Simulation summary

Crystal & Method & Remark & Thermochemical threshold E$_{th}$(0 K) [eV] \\
\hline
gas-phase dissociative electron attachment e⁻ + Mg(NH2)(NHtBu) → Mg(NHtBu) + NH2⁻ & B2GP-PLYP-D3(BJ)//ωB97X-D3(BJ) & not checked against measurements & 2.91 \\